When In₄PdIrBa₂ (Amm2) is calculated with r²SCAN, the DOS near EF (about ±0.2 eV) is 0.438 states/eV per atom.
We ran Stillinger-Weber (force field) on Zn3Cd5S8 (Cm) and found that its S-wave velocity of the polycrystalline material is 2.751 km s⁻¹ and its Debye temperature ΘD from the average sound velocity is 321.7 K.
We ran GGA-PBEsol on a film with its surfaces parallel to the (100) planes of AlCa₂F₈ (film thickness ~13 Å, plane indexed on the ordered lattice, Ba replacing the outermost Ca atoms) and found that its E_vac − EF is 6.19 eV.
We ran r²SCAN+D3(BJ)-ATM on the Al₂CuAgS₄ (1 0 0) surface (I4̄2m) (film 10.6 angstroms in thickness) and found that its valence band maximum below the vacuum level is 6.07 eV.
We ran r²SCAN on the Ba_La defect (12-fold site) in BiCu₂La₅ (I4/mcm) (1 out of 20) and found that its unit-cell edge length a is 8.509 Å, its lattice constant c is 13.50 Å, its average distance from the impurity site to the 12 nearest atoms is 3.690 Å and its atomic volume change ΔΩ/Ω0 is 1.715 %.
When Ti3MoCo2Si2Ge (Pm) is calculated with BEEF-vdW, the DOS near EF (about ±0.4 eV) is 0.620 states/eV per atom.
When Hf2N2O (I4/mmm) is calculated with GGA-PBEsol (remark: doubtful: it relaxed to a cell whose proportions differ from the given one's by over 8%), the theoretical band gap is 1.83 eV.
We ran GGA-PBEsol on BiZn₂Y₅ (I4/mcm) and found that its DOS near EF (about ±0.4 eV) is 0.946 states/eV per atom.